Computed values

W3Mo in P2/m, No. 10 by PBEsol with spin–orbit coupling => resistivity rise at 300 K 0.37 % per K, resistivity at 77 K 0.72 μΩ cm, resistivity of 8nm wire along best of three axes at 300 K 12 μΩ cm, current weighted mean free path at 300 K 16 nm, Drude lifetime at 300 K 16 fs, electronic thermal conductivity by Wiedemann Franz at 300 K 130 W/(m K)
Zr5Ni4Al in P4/m by r2SCAN => resistivity rise at 300 K 0.35 % per K, resistivity at 77 K 14 μΩ cm, resistivity of 8nm wire along best of three axes at 300 K 60 μΩ cm, current weighted mean free path at 300 K 3.1 nm, Drude lifetime at 300 K 8.7 fs, electronic thermal conductivity by Wiedemann Franz at 300 K 9.5 W/(m K)
AuCu3-type LaPd3 by r2SCAN => resistivity rise at 300 K 0.35 % per K, resistivity at 77 K 1.6 μΩ cm, resistivity of 8nm wire along best of three axes at 300 K 18 μΩ cm, current weighted mean free path at 300 K 25 nm, Drude lifetime at 300 K 29 fs, electronic thermal conductivity by Wiedemann Franz at 300 K 93 W/(m K)
Ni2AuGe4 in R-3m, No. 166 by r2SCAN => resistivity rise at 300 K 0.36 % per K, resistivity at 77 K 2.5 μΩ cm, resistivity of 8nm wire along best of three axes at 300 K 22 μΩ cm, current weighted mean free path at 300 K 9.8 nm, Drude lifetime at 300 K 11 fs, electronic thermal conductivity by Wiedemann Franz at 300 K 53 W/(m K)